Calculated properties

r2SCAN+U gives Bi2FeO2F4 (P21/c, no. 14) a mass per unit volume of 7.87 g cm⁻³ and an E_hull (compound itself excluded from the hull) of 9 meV per atom.

r²SCAN gives PbMo3Se3 (P63/m) a mass per unit volume of 8.13 g cm⁻³, an E_hull (compound itself excluded from the hull) of 91 meV per atom and a cohesive energy of 4.32 eV per atom.

r²SCAN predicts that Ba2MgMoO6 (R-3m, no. 166) has a mass per unit volume of 5.91 g cm⁻³, an E_hull (compound itself excluded from the hull) of 45 meV per atom and a cohesive energy of 5.69 eV per atom.

r²SCAN predicts that Li2MgO2 (P21/c, no. 14) has a mass per unit volume of 2.50 g cm⁻³, an E_hull (compound itself excluded from the hull) of 125 meV per atom and a cohesive energy of 4.36 eV per atom.

PBE gives Ta5ReRu2Os2 (R-3m, no. 166) (spin polarization neglected) a mass per unit volume of 17.16 g cm⁻³, a cohesive energy of 8.19 eV per atom and a density of states at the Fermi level of 0.74 per eV per atom.

r²SCAN gives Ba2SrWO6 (Fm-3m, no. 225) a mass per unit volume of 6.68 g cm⁻³, an E_hull (compound itself excluded from the hull) of 23 meV per atom and a cohesive energy of 6.06 eV per atom.

r²SCAN predicts that Y2Mg3Ni2 (Cmmm, no. 65) has a mass per unit volume of 4.06 g cm⁻³, an E_hull (compound itself excluded from the hull) of 0 meV per atom, a cohesive energy of 3.49 eV per atom and a density of states at the Fermi level of 0.66 per eV per atom.

r2SCAN+rVV10 gives TlYZrS6 (C2/m, no. 12) a mass per unit volume of 4.62 g cm⁻³, an E_hull (compound itself excluded from the hull) of 8 meV per atom and a cohesive energy of 4.86 eV per atom.